{"formula": "orthorhombic GaCoB", "sg": "#51", "xc": "r2SCAN", "theoretical band gap [eV]": 0.0}
{"formula": "tetragonal Mo2Si", "sg": "#140", "xc": "r2SCAN", "magnetic moment [μB/atom]": 0.0}
{"formula": "monoclinic CuBaO2", "sg": "#5", "xc": "r2SCAN+U", "density [g/cm³]": 5.31}
{"formula": "Sr3V2MoGe3", "sg": "P21/c", "xc": "r2SCAN", "volume [Å³/atom]": 24}